First-principles data

compound; space group; case; method; remark; result
Pt3Si; C2/m; -0.75% biaxial strain in the (001) plane; PBEsol; -; calculated band gap 0.00 eV
ZnPt₆Co₄Fe; Pmm2; -; SevenNet-l3i5 (machine-learned potential); without LO-TO splitting; top zone-centre optical mode 284 cm^-1
Ca2Ni3CuSnSi; P3m1; on the lattice of Ca2Ni3CuSiGe; MACE-MPA-0 (machine-learned potential); -; bulk modulus 68 GPa
AgK₂Cl; Cmcm; -; r2SCAN; -; ΔEf -1.05 eV atom⁻¹
C₁₀H₈I₂N₂Pt; C2/c; at 4 gigapascals; rev-vdW-DF2; doubtful; electron band mass 2.44 m0
PdAg; P21/m; -; PBEsol; -; "calculated density 11.44 g/cm³; average nearest-neighbor distance 2.776 Å; lattice parameter a 2.791 Å; b 4.601 Å; lattice parameter c 4.843 Å; interaxial angle β in the conventional cell 90.16 °"
Zr3PdNiCuAl3; P-6; -; r²SCAN+rVV10; -; ΔEf -0.66 eV atom⁻¹
WMoV₄Ti₂Ge₄; Cm; keeping the Ti₂V₄MoWSi₄ lattice; r2SCAN; -; "average nearest-neighbor distance 2.540 Å; average nearest-neighbor distance at the 12-coordinate Ge site 2.708 Å"
In₉CuNi₅; P31m; -; r2SCAN; -; volume per atom 17.8 Å³/atom
InAl2BSb4; P-4m2; on the lattice of InGa2BSb4; HSE06; -; calculated minimum direct energy gap 0.450 eV
SnPbSe₂; P2₁/m; keeping the PbSnS₂ lattice; evGW@r²SCAN; doubtful: the gap is so narrow that the bands may be crossed or inverted; calculated minimum direct energy gap 0.303 eV
C₆Al₂Cl₁₀N₂S₄; P1̄; -1% strain applied along the [001] axis; rVV10; doubtful; electron band mass 1.79 m0
Al₂MnGeO₆; R3; -; HSE06; -; "calculated density 4.949 g/cm³; average nearest-neighbor distance 1.884 Å; lattice parameter a 4.924 Å; lattice parameter c 13.30 Å; average nearest-neighbor distance at the 6-coordinate Ge site 1.904 Å"
SnBr2; P-3m1; -; HSE06; doubtful: it includes the strain energy of another functional's geometry; relative energy vs. the Pnma polymorph 20.98 meV atom⁻¹
PbNi₉Fe₂; P4/mmm; keeping the Fe₂Ni₉Ge lattice; MACE-MPA-0 (machine-learned potential); -; bulk modulus 259 GPa
silicon telluride; P3̄1m; [11̄00]–[112̄0] shear strain: +1.5%; rev-vdW-DF2; -; "mean density of states in a window of roughly ±0.2 eV centred on EF 0.355 states/eV per atom; E_strain 0.512 meV atom⁻¹; σ_shear 0.368 GPa"
C₂H₆Hg; P2₁/c; -; r²SCAN+D3(BJ); doubtful; directionally averaged hole effective mass (harmonic mean) 2.149 m0
Ni₂CoSi₆; I4/mmm; -; r2SCAN; -; mean density of states in a window of roughly ±0.2 eV centred on EF 0.132 states/eV per atom
InPtTi₆; Pm3̄; -; PBEsol; -; lowest ω_opt(Γ) (< 0 if imaginary) 107.2 cm^-1
TaFeCa₂O₆; P4/mmm; -; MACE-MPA-0 (machine-learned potential); -; volume per atom 12.6 Å³/atom
Al₃Ga₂NSb₄; R3m; -; r2SCAN; -; mean density of states in a window of roughly ±0.2 eV centred on EF 0.102 states/eV per atom
Pt₃Rh₅; I4̄m2; -; r2SCAN; -; ΔEf -0.02 eV atom⁻¹
C₂N₂Se₃; Pnma; -; r²SCAN+D3(BJ); -; calculated band gap 2.15 eV
B₄P₃As; Amm2; keeping the B₄P₃Sb lattice; PBEsol; -; θD from the mean sound velocity 876.1 K